Q: What does DFT-HSE06 give for tetragonal Ga$_3$BN$_2$P$_2$ (No. 115) (fixed Al$_3$BN$_2$P$_2$ cell)?
A: The computed smallest direct gap is 1.237 eV.

Task: estimate the MACE-MPA-0+D3(BJ) (machine-learned potential) result for cubic sodium silver hafnium sulfide (NaAg$_3$HfS$_4$) (No. 215).
Answer: bulk modulus B 35 GPa

Q: What does DFT-PBEsol give for Tl3In2I5 (C2/m) (remark: doubtful)?
A: The electron effective mass is 0.26 mₑ.

Q: What does MS-B86bl give for W3N (P6322)?
A: The mean atomic volume is 13.2 Å³/atom.

Task: estimate the r2SCANh result for Cd2OS (P3m1) (at 0.5 GPa).
Answer: computed smallest direct gap 0.496 eV

Q: What does DFT-PBEsol give for rhombohedral ordered In$_{0.75}$Ga$_{0.25}$P$_{0.75}$Sb$_{0.25}$ (No. 160) (+3% [1$\bar{1}$00] uniaxial strain)?
A: The mean atomic volume is 26.5 Å³/atom.

Q: What does DFT-r2SCAN give for tetragonal GaAl$_2$PAs$_2$ (No. 119) (+2% [001] uniaxial strain)?
A: The strain energy is 2.377 meV atom⁻¹ and the uniaxial stress σ (positive in tension) is 1.787 GPa.

Task: estimate the DFT-PBEsol result for cubic GdPd$_2$In intermetallic (No. 225) (+2% biaxial strain parallel to (001)).
Answer: magnetic moment per atom 1.79 μ_B/atom

Task: estimate the rMS-RPBEl result for trigonal ordered HfS$_{0.5}$Se$_{0.5}$Te (No. 156).
Answer: computed energy gap 0.00 eV

Q: What does evGW@r2SCAN give for hexagonal F (No. 176) (at p = 2 GPa)?
A: The computed smallest direct gap is 13.64 eV.

Task: estimate the HSE03 result for trigonal WVSe$_2$Te$_2$ (No. 156).
Answer: computed energy gap 0.00 eV

Task: estimate the PET-OMAD-S+D3(BJ) (machine-learned potential) result for rhombohedral TeS$_2$ (No. 166) (-1% biaxial strain parallel to (0001)) (remark: doubtful: it relaxed to a cell whose proportions differ from the given one's by over 8%).
Answer: strain energy 1.233 meV atom⁻¹ and average in-plane stress (σ$_{xx}$ + σ$_{yy}$)/2 (tensile > 0) -0.893 GPa

Q: What does PET-OMat-S (machine-learned potential) give for trigonal niobium vanadium carbide (Nb$_5$VC$_6$) (No. 164)?
A: The enthalpy of formation is -0.49 eV/atom.

Q: What does PET-OMAD-S (machine-learned potential) give for Sc3InAlN5 (R3m)?
A: The elastic modulus C$_{44}$ is 101.9 GPa, the Poisson's ratio (Voigt–Reuss–Hill average) is 0.248, the polycrystalline longitudinal elastic wave velocity v$_l$ is 8.260 km s⁻¹, the transverse wave speed c$_T$ in a polycrystalline solid is 4.781 km s⁻¹ and the θ$_D$ from the mean sound velocity is 713.4 K.

Task: estimate the DFT-PBEsol result for tetragonal ordered ZnSe$_{0.4}$Te$_{0.6}$ (No. 119).
Answer: enthalpy of formation -0.49 eV/atom

Q: What does LDA+SOC give for cubic AuAt (No. 216)?
A: The computed energy gap is 0.00 eV.